First-principles data

Crystal & Space group & System & Method & Remark & Calculated E_g [eV] \\
\hline
YNiGe2(100) surface & Cmcm & thickness t = 8.1 Å & DFT-HSE06 & - & 0.00 \\
NaAuSe2(010) surface & P21/c & thickness t = 12.5 Å & rMS-RPBEl & - & 0.24 \\
HfScZnAl3 & R3m & - & DFT-r2SCAN & - & 0.00 \\
LaIrPtSi2(100) surface & P4/nmm & thickness t = 4.2 Å & N12-SX & - & 0.00 \\
Na2LaSbS4 & P2/m & - & r2SCAN+D3(BJ)-ATM & - & 1.56 \\
HfTi3Pd4In2Sb2 & C2 & - & DFT-HSE06 & - & 0.67 \\
FeAsO4 & Pmn21 & - & DFT-HSE06 & not the ground state; doubtful: the k-points may have missed a band edge, or a crossing of bands & 3.10 \\
Na4GaI5(100) surface & C2/m & thickness t = 19.7 Å & HISS & - & 3.86 \\
Co2Pt(100) surface & C2/m & thickness t = 3.9 Å & HSEsol & - & 0.00 \\
CuAg3Hf2P4 & Cm & - & DFT-HSE06 & - & 0.00 \\
Au4InSn2Sb & Pmm2 & - & DFT-HSE06 & - & 0.00 \\
Al3InSe10 & P1 & - & Hartree-Fock & - & 8.39 \\
Cu4Cd2Si2Te3S5 & Pm & - & DFT-HSE06 & - & 1.15 \\
Ru4Pd2Ni2Si7Ge & Cm & - & DFT-HSE06 & - & 0.00 \\
MnFe2PdCo2 & P2/m & - & DFT-PBEsol & - & 0.00 \\
Sr2Pt3Zn6 & P-62m & - & DFT-HSE06 & - & 0.00 \\
Cd4HgSTe4(11-20) surface & R3m & thickness t = 9.0 Å & DFT-PBEsol & - & 1.20 \\
SrPtO3(11-20) surface & R-3 & thickness t = 8.3 Å & r2SCAN+D3(BJ) & - & 1.06 \\
Mo3ZrS6Te2 & Imm2 & - & HSE06+D3(BJ) & - & 0.00 \\
Cu4Ge & I4/m & - & DFT-HSE06 & - & 0.00 \\
NiFe(001) surface & I41/amd & thickness t = 12.4 Å & HSE12s & - & 0.00 \\
Mg6RhBi2(10-10) surface & P-62m & thickness t = 7.0 Å & HSE03 & - & 0.00 \\
Mn2Zr2CGe2(100) surface & I4/mmm & thickness t = 9.5 Å & HSE03 & - & 0.00 \\
NbCr2Se6 & C2/m & - & DFT-HSE06 & - & 0.00 \\